MnZn$_4$O$_5$ [R3m] / LDA+U / spin-spiral wave vector magnitude q from the generalized Bloch theorem 371 ° per nm
InMnF$_3$ [P2$_1$3] / LDA+U / spin-spiral wave vector magnitude q from the generalized Bloch theorem 172 ° per nm
TiFeCu$_4$O$_6$ [Cm] / LDA+U / spin-spiral wave vector magnitude q from the generalized Bloch theorem 423 ° per nm
GaIn$_3$Fe$_3$MnO$_{12}$ [P6$_3$/mmc] / LDA+U / spin-spiral wave vector magnitude q from the generalized Bloch theorem 363 ° per nm